Relaxed structures from a DFT study of the gas-phase protolysis YCp3 + HCOOH → Y(HCOO)Cp2 + CpH

They can include metastable forms and fragments. Learned potentials proposed many of the starting structures.

A free molecule (11 C, 11 H, 2 O and 1 Y atoms, singlet), relaxed in ωB97X-D3(BJ):
25
pbc="F F F"
Y -0.217 0.128 0.194
C 1.457 0.286 2.195
H 1.038 0.464 3.186
C 1.678 -0.984 1.6
H 1.474 -1.951 2.062
C 2.227 -0.774 0.31
H 2.52 -1.551 -0.396
C 2.336 0.625 0.103
H 2.736 1.112 -0.788
C 1.865 1.279 1.272
H 1.815 2.357 1.43
C -0.899 0.527 -2.293
H -0.736 1.52 -2.716
C 0.021 -0.55 -2.313
H 1.018 -0.534 -2.756
C -0.585 -1.656 -1.664
H -0.138 -2.643 -1.528
C -1.886 -1.264 -1.254
H -2.608 -1.887 -0.724
C -2.079 0.084 -1.639
H -2.973 0.683 -1.459
O -1.822 -0.052 1.87
C -2.034 1.193 1.811
H -2.794 1.638 2.486
O -1.412 1.95 1.012

The products' complex (16 C, 17 H, 2 O and 1 Y atoms, singlet), relaxed in ωB97X-D3(BJ):
36
pbc="F F F"
Y 0.373 0.691 -0.411
C 1.977 0.385 -2.445
H 3.029 0.626 -2.289
C 0.979 1.282 -2.894
H 1.121 2.341 -3.108
C -0.247 0.575 -2.97
H -1.207 0.988 -3.284
C 0 -0.766 -2.584
H -0.736 -1.572 -2.571
C 1.371 -0.885 -2.247
H 1.879 -1.794 -1.922
C -2.705 -0.961 1.402
H -3.795 -1.115 1.296
C -2.083 -1.947 2.35
H -2.363 -2.046 3.401
C -1.137 -2.66 1.704
H -0.509 -3.444 2.133
C -1.072 -2.208 0.302
H -0.411 -2.636 -0.455
C -1.984 -1.223 0.109
H -2.227 -0.72 -0.829
C 2.338 1.513 1.091
H 2.894 2.38 0.732
C 1.186 1.551 1.919
H 0.704 2.452 2.3
C 0.757 0.222 2.135
H -0.104 -0.092 2.726
C 1.648 -0.644 1.444
H 1.604 -1.733 1.432
C 2.63 0.156 0.812
H 3.462 -0.21 0.21
O 0.003 3.024 -0.588
C -1.212 2.876 -0.304
H -1.871 3.769 -0.267
O -1.714 1.739 -0.057
H -2.577 0.088 1.726

The reactants' complex (16 C, 17 H, 2 O and 1 Y atoms, singlet), relaxed in ωB97X-D3(BJ):
36
pbc="F F F"
Y 0.033 0.246 0.041
C 2.307 0.267 -1.342
H 2.692 1.258 -1.583
C 2.641 -0.506 -0.197
H 3.307 -0.206 0.61
C 1.953 -1.729 -0.28
H 2.026 -2.547 0.439
C 1.196 -1.729 -1.487
H 0.647 -2.569 -1.921
C 1.432 -0.499 -2.144
H 1.022 -0.199 -3.108
C 1.243 1.055 2.258
H 1.911 0.34 2.739
C -0.144 1.211 2.528
H -0.725 0.627 3.242
C -0.634 2.25 1.715
H -1.66 2.613 1.695
C 0.436 2.725 0.913
H 0.385 3.54 0.188
C 1.601 2.007 1.278
H 2.598 2.163 0.867
C -1.704 -0.463 -1.952
H -1.401 -1.215 -2.681
C -2.39 -0.705 -0.744
H -2.747 -1.675 -0.392
C -2.615 0.543 -0.104
H -3.135 0.692 0.843
C -2.067 1.552 -0.926
H -2.086 2.624 -0.73
C -1.478 0.931 -2.055
H -0.986 1.445 -2.883
O -0.563 -1.588 1.559
C -0.816 -2.768 1.431
H -1.153 -3.399 2.272
O -0.733 -3.446 0.306
H -0.394 -2.847 -0.396
